First-principles data

| Crystal | Symmetry | Case | Method | Result | lab value |
|---|---|---|---|---|---|
| Pt3TiSSe7 | P3m1 | (11-20)-plane biaxial strain: +2.4%, cell clamped out of plane | PBE+D3(BJ) | maximum site-projected spin moment 0.082 μ_B; E(ε) − E(0) 8.980 meV/atom; mean in-plane normal stress in the tension-positive convention 2.793 GPa | - |
| In4Cu7Pd | P-3m1 | uniaxial strain ε = -0.5% along [11-20] | PET-OMAD-S (machine-learned potential) | E(ε) − E(0) -0.528 meV/atom; uniaxial stress (+ tensile, − compressive) 1.416 GPa | - |
| Ga3P2Sb | I-4m2 | - | DFT-PBEsol | second-order elastic constant C33 111.7 GPa; second-order elastic constant C44 51.14 GPa; Hill-averaged Poisson ratio 0.250; empirical-model Hv 6.433 GPa; polycrystalline longitudinal sound velocity 5.163 km s⁻¹; S-wave velocity of the polycrystalline material 2.981 km s⁻¹ | - |
| NiAs-type chromium monotelluride | P63/mmc | -3% isotropic strain within the (0001) plane | WC | theoretical band gap 0.00 eV | unstrained CrTe (B8_1 (NiAs type), P63/mmc): band gap 0 eV (metallic, no gap) |
| LiInSeTe | I212121 | - | MACE-MPA-0 (machine-learned potential) | V/N 30.1 Å^3/atom | - |
| AlNb | Cmmm | - | WC | V/N 16.5 Å^3/atom | - |
| CrSi2 | P6422 | +2.4% uniaxial strain along [0001], other dimensions held | HSEsol | theoretical band gap 1.39 eV | unstrained CrSi2 (C40, P6222): band gap 0.35 eV (single crystal) |
| Sn2CGe | P3m1 | uniaxial strain ∥ [0001]: +2%, transverse dimensions constant | DFT-PBE | near-Fermi-level density of states (DOS, window half-width ≈ 0.2 eV) 0.266 states/eV per atom; average band velocity magnitude at EF 3.930 10⁵ m/s; E(ε) − E(0) 4.131 meV/atom; uniaxial stress (+ tensile, − compressive) 2.785 GPa | - |